| Compound | Space group | Functional | Remark | Energy difference ΔE with respect to the fluorite structure [meV atom⁻¹] |
|---|---|---|---|---|
| tetragonal americium(IV) oxide (AmO2) | I4_1/amd, #141 | AM05+U | doubtful: it includes the strain energy of another functional's geometry | 196.5 |